Calculated properties

According to r2SCAN, orthorhombic KNbO₂F₂ (010) (space group Pbcm) has a surface energy of 0.29 J/m^2.

At the r2SCAN level, rhombohedral AgInS₂ (112̄0) (space group R3̄m) shows a surface energy of 0.38 J/m^2.

At the r2SCAN level, monoclinic Pt₄SeS₃ (100) (space group P2) shows a surface energy of 1.23 J/m^2.

At the r²SCAN+rVV10 level, tetragonal Li₆Cd₅SnSb₄ (211) (space group I4̄) shows a surface energy of 0.51 J/m^2.